Crystal & Symmetry & Case & Method & Remark & Result \\
\hline
PbFCl-type NdOCl & - & O vacancy & HSE06 & further charges may be stable; 4f levels left out & charge-state transition level (2+/1+) referenced to the VBM 3.22 eV; charge-state transition level (2+/1+) under the CBM 2.84 eV; charge-state transition level (1+/0) referenced to the VBM 4.15 eV; charge-state transition level (1+/0) under the CBM 1.92 eV \\
rutile GeO2 & P42/mnm & S diffusing interstitially, doubly positive & r2SCAN & - & migration energy barrier along the [1 1 0] direction 2.32 eV; upper limit of the migration energy for three-dimensional diffusion 2.51 eV \\
Nb0.222Cr0.778Si2 & P6222 & random alloy & r2SCAN & - & formation energy -0.25 eV per atom \\
CuMg4O5 & C2/m & (401) surface, ending in O over CuMg4O3 & r2SCAN & - & isotropic surface stress f (tensile positive) 3.2 N/m \\
trirutile MgTa2O6 & - & substitutional Al impurity at the Mg site & r²SCAN with HSE06 band edges & further charges may be stable & 0–0 transition energy for hole capture starting from charge state 0 3.82 eV; E_rel (h⁺ capture at q = 0) 1.10 eV; mean phonon energy of the q → q + 1 hole-capture transition with q = 0 71 meV; lower-bound estimate of the Huang–Rhys parameter S for hole trapping in charge state 0 15.5; classical barrier ΔEb for non-radiative hole capture in the 0 charge state 1.68 eV; Eem (radiative h⁺ capture, initial charge 0) 2.72 eV \\
tetragonal YBi(PO4)2 & I-4m2 & self-localized electron & r2SCAN & - & E_trap 0.95 eV; level depth from the CBM (E_CBM − E) 2.37 eV; structural distortion energy ΔE_dist 1.42 eV \\
trigonal AgAsTeO6 & P-31c & substitutional N impurity at the O site & HSE06 & - & charge-state transition level (0/1−) referenced to the VBM 1.06 eV; charge-state transition level (0/1−) under the CBM 1.05 eV \\
ScPd2In4 & P4/mmm & (101) surface, ending in In over In and 2 Pd and, on the other side, ending in Sc over In & r2SCAN & - & surface energy γ̄ (mean of top and bottom surfaces) 1.09 J/m²; mean direction-averaged surface stress (tensile positive) 1.0 N/m \\
Ca4In2N & I41/amd & (001) surface, ending in In over Ca & r2SCAN & - & surface energy γ 0.91 J/m² \\
rhombohedral Al4C3 & R-3m & substitutional Si impurity at the Al site, site 6c at 0 0 0.13, in the growth that favours it most & r²SCAN with HSE06 band edges & further charges may be stable & formation energy in the +1 charge state with the Fermi level at the valence band maximum -1.16 eV; formation energy in the 0 charge state with the Fermi level at the valence band maximum 0.98 eV \\
tetragonal Al2SeS2 & I41md & (100) facet, Al termination above half a plane of S and Al2Se2S2, from the bulk band edges & HSE06 & - & ionization potential 6.59 eV \\
monoclinic ordered Hf0.5Zr0.5O2 & Pc & Al-Al pair (Al_Zr–Al_Zr), an ordered alloy & HSE06 & the host may rearrange around Al_Zr–Al_Zr(0) & magnetic moment (q = 0) 0 Bohr magnetons \\
ScFe6Ge6 & P6/mmm & (10-11) surface, ending in half a plane of Sc over Ge & r2SCAN & - & Fe magnetic moment (topmost sites, within atomic spheres) 2.69 Bohr magnetons \\
cubic PuRh2 & Fd-3m & (110) facet, half a plane of Rh termination above PuRh, Rh, PuRh, Rh, PuRh, Rh and PuRh & r2SCAN & - & work function 3.76 eV \\
orthorhombic TiTe5 & Cmcm & (010) facet, 2 Te termination above Te & r²SCAN+rVV10 & - & cleavage energy per unit area 18.3 meV/Å^2; isotropic surface stress f (tensile positive) -0.1 N/m \\
cubic SrZrO3 & Pm-3m & (210) surface, ending in half a plane of SrO over ZrO2, from the bulk band edges & HSE06 & - & ionization potential 5.37 eV \\
BaSF & C2/m & - & r2SCAN & - & energy above the hull (EAH) 0.0 meV per atom; crystal binding energy relative to isolated atoms 4.90 eV per atom; density ρ 4.57 g/cm³ \\
monoclinic CdPtGeO5 & C2/c & Pt vacancy & r²SCAN with HSE06 band edges & further charges may be stable & unpaired electron count at charge -2 2; unpaired electron count at charge -4 0.00 \\
cubic V6MnGa & Pm-3 & (111) facet, half a plane of Ga termination above 3 V & r2SCAN & - & V magnetic moment (topmost sites, within atomic spheres) 1.81 Bohr magnetons; Mn magnetic moment (topmost sites, within atomic spheres) 2.20 Bohr magnetons \\
LuV2O6 & P-1 & (001) surface, ending in O over O and V & r²SCAN+U & - & V magnetic moment (topmost sites, within atomic spheres) 0.68 Bohr magnetons \\
Ba3ZnNb2O9 & P-3m1 & Co on Zn's site & r²SCAN with HSE06 band edges & further charges may be stable & unpaired electron count at charge +3 2; unpaired electron count at charge 0 3; unpaired electron count at charge -1 2 \\
orthorhombic Rb2Zn3S4 & Ibam & (010) facet, Zn termination above 2 S & r2SCAN & - & outward displacement of the outermost Zn atoms relative to the slab centre -1.83 Å \\
tetragonal Ag2MgSiTe4 & I-42m & (101) facet, half a plane of Mg termination above Te, from the bulk band edges & r²SCAN+rVV10 & - & electron affinity (EA) 4.49 eV \\
tetragonal Nb3Ru5B2 & P4/mbm & (110) facet, half a plane of Ru termination above B and, on the other side, half a plane of Ru termination above Nb2Ru2B2 & r2SCAN & - & surface energy γ̄ (mean of top and bottom surfaces) 3.03 J/m²; mean direction-averaged surface stress (tensile positive) 2.4 N/m \\
Y4Ti3GeO14 & R-3m & Ge vacancy & r²SCAN with HSE06 band edges & - & unpaired electron count at charge +4 0.00; unpaired electron count at charge +2 0.00; unpaired electron count at charge +1 1; unpaired electron count at charge 0 0.00; unpaired electron count at charge -4 0.00 \\
tetragonal Sr2IrPd3Sn4 & P-4m2 & Sr vacancy diffusion, path: the easiest that leads in all three directions & r²SCAN on a learned potential's paths & - & energy barrier for 3D migration 7.28 eV \\
tetragonal AgCuGa2Se4 & I-4 & (102) facet, Se termination above AgCuGa2Se2, from the bulk band edges & r2SCAN & - & ionization potential 5.25 eV \\
rhombohedral Bi2Se3 & R-3m & Cr on Bi's site & r²SCAN+rVV10 with HSE06 band edges & - & unpaired electron count at charge 0 3 \\
cubic FeSi64 & P-43m & (100) facet, 8 Si termination above 8 Si, 8 Si, 8 Si, 8 Si, 8 Si and FeSi8, from the bulk band edges & r2SCAN & - & ionization potential 4.91 eV \\
orthorhombic AgCuS & Pnma & Cu vacancy, in the growth that favours it most & r²SCAN with HSE06 band edges & - & defect formation energy with EF halfway between the VBM and CBM 0.04 eV \\
beta-YF3 & - & substitutional Ti impurity at the Y site & r²SCAN with HSE06 band edges & - & FWHM at 300 K of the luminescence from electron capture by a centre of charge +1 0.83 eV \\
monoclinic SrIrO3 & - & (001) facet, half a plane of Ir termination above O & r2SCAN & - & surface energy γ 1.30 J/m² \\